Simulation summary

HSE06@PBE run on aluminum nitride, (001) film, ~8 Å thick, outermost Al replaced by In finished: ionization potential = 2.58 eV
r²SCAN+rVV10 run on galena (lead sulfide) (space group Fm-3m, No. 225), (110) surface, 14.6 Å thin film finished: ionization potential = 4.39 eV; vs measured: PbS (Fm-3m): ionisation energy = 5 eV (photoemission threshold)
DFT-LDA run on AlInO3 (space group R3c), (11-20) surface, 10.3 Å film finished: ionization potential = 6.96 eV
HSE06@PBE run on Ga2SeS (space group P63mc, No. 186), sheet, 1L nanosheet (remark: doubtful) finished: ionization potential = 6.71 eV
DFT (r2SCAN) run on tetragonal ZrOS (space group P4/nmm), (100) surface, 3.6 Å film finished: ionization potential = 6.69 eV
DFT (PBEsol) run on KO3Cl, (010) film, ca. 11 Å thick finished: ionization potential = 6.79 eV
DFT (PBEsol) run on (11-20) Mg2PCl surface (space group P-6m2, No. 187), 9.0 Å thin film finished: ionization potential = 5.03 eV
HSE06@PBE run on gallium aluminum nitride Ga2AlN3 (space group Imm2, No. 44), (010) surface, 4.7 Å thin film finished: ionization potential = 6.24 eV
BLYP run on tin monoxide, sheet finished: ionization potential = 5.19 eV
DFT (PBE) run on (100) hafnium oxide surface (space group C2/m, No. 12), 12.6 Å thin film finished: ionization potential = 5.65 eV
DFT (r2SCAN) run on gallium aluminum antimonide Ga2Al3Sb5 (space group Imm2, No. 44), (100) surface, 4.4 Å thin film finished: ionization potential = 5.24 eV
PBE+D3(BJ) run on cadmium zinc telluride CdZnTe2 (space group R3m, No. 160), (11-20) surface, 9.0 Å thin film finished: ionization potential = 5.23 eV
DFT (PBEsol) run on (100) potassium trisulfide surface (space group Cmc21, No. 36), 3.6 Å thin film finished: ionization potential = 4.80 eV
PBE0@PBE run on (0001) corundum-type indium oxide surface, 4.9 Å thin film finished: ionization potential = 7.20 eV; vs measured: In2O3 (Ia-3): ionisation energy = 8.15 eV
DFT (PBE) run on lead beryllium magnesium sulfide Pb2Be2MgS5 (space group C2/m, No. 12), (100) surface, 6.4 Å thin film finished: ionization potential = 5.36 eV
optB88-vdW run on Sn2SSe3 (space group Pc), sheet, 1 layer (remark: doubtful) finished: ionization potential = 6.29 eV
PBE0@PBE run on magnesium cadmium oxide Mg2CdO3 (space group I4/mmm, No. 139), (110) surface, 6.7 Å thin film finished: ionization potential = 6.11 eV
DFT-LDA run on Ga2TeSe (space group R3m), sheet, 3 layers (remark: doubtful) finished: ionization potential = 4.75 eV
PBE+rVV10L run on (001) germanium surface (space group P43212, No. 96), H-terminated 8.9 Å slab finished: ionization potential = 5.14 eV
PBE+D3(BJ) run on Sb2SSeTe (space group Pm, No. 6), sheet, 1L nanosheet (remark: doubtful) finished: ionization potential = 5.13 eV
HSE06@PBE run on ZnGeCl6 (space group C2), sheet, 1 layer finished: ionization potential = 8.71 eV
r²SCAN+rVV10 run on hafnium tin oxide HfSnO4 (space group C2/m, No. 12), (100) surface, 10.5 Å thin film finished: ionization potential = 6.26 eV
DFT-LDA run on (001) hafnium titanate surface (space group P21/c, No. 14), 10.4 Å thin film finished: ionization potential = 6.90 eV
WC run on yttrium scandium aluminum oxide Y2ScAlO6, (11-20) film, ~8 Å thick, outermost O replaced by Se finished: ionization potential = 6.74 eV
DFT (PBEsol) run on Sb4S3Te3, sheet (remark: doubtful) finished: ionization potential = 5.08 eV
HSE06@PBE run on In2SeS (space group P-3m1, No. 164), sheet, 1L nanosheet (remark: doubtful) finished: ionization potential = 6.78 eV
DFT (PBEsol) run on (010) LaCN2Cl surface (space group P21/m, No. 11), 4.0 Å thin film finished: ionization potential = 6.49 eV
HSEsol run on (11-20) Al5PAs4 surface (space group R3m, No. 160), 8.0 Å thin film finished: ionization potential = 5.93 eV
DFT (PBE) run on 2H-tungsten ditelluride, sheet, 2-layer slab finished: ionization potential = 4.63 eV
hybrid DFT (HSE06) run on tungsten molybdenum telluride WMoTe4 (space group Cm, No. 8), sheet, 4-layer slab (remark: doubtful) finished: ionization potential = 5.11 eV
DFT (PBE) run on scandium aluminum indium nitride Sc4AlInN6 (space group Cmmm, No. 65), (010) surface, 6.7 Å thin film finished: ionization potential = 3.70 eV
HSE06@PBE run on (11-20) Ga2CS surface (space group R3m, No. 160), 8.8 Å thin film finished: ionization potential = 5.50 eV